| Formula | Space group | Method | Bulk modulus [GPa] |
|---|---|---|---|
| CdMgSe2 | P3m1, #156 | PET-OMAD-S (machine-learned potential) | 47 |